pristine Pt(111), one impact of a neutral 6.8 eV Xe atom, incident axis tilted 45° from the surface normal, two top-layer Pt atoms 1.61 and 0.84 Å off axis, slab T = 0 K, depth from the top host atom (+ below, − above) | r2SCAN molecular dynamics (remark: one trajectory, not a mean) | kinetic energy of the target slab 135.5 fs into the simulation 1.28 eV | kinetic energy of the target slab 186.9 fs into the simulation 0.86 eV | kinetic energy of the target slab 236.4 fs into the simulation 0.78 eV | kinetic energy of the target slab 310.3 fs into the simulation 1.04 eV | kinetic energy of the target slab 359.8 fs into the simulation 0.97 eV | kinetic energy of the target slab 403.7 fs into the simulation 0.89 eV
bare silicon (100) with p(2×2) dimer buckling, one impact of a neutral 50 eV Ar atom, incident at 75° from the normal, on a line that passes 1.56 Å from Si at the top and 1.55 Å from Si 0.7 Å below the top, slab at 0 K, depths below the host's highest atom, negative above it | r2SCAN molecular dynamics (remark: one trajectory, not a mean) | kinetic energy of the target slab 0.8 fs into the simulation 0.00 eV | kinetic energy of the target slab 5 fs into the simulation 0.00 eV | kinetic energy of the target slab 9.2 fs into the simulation 0.00 eV | kinetic energy of the target slab 13.4 fs into the simulation 0.00 eV | kinetic energy of the target slab 17.6 fs into the simulation 0.00 eV | kinetic energy of the target slab 21.7 fs into the simulation 0.00 eV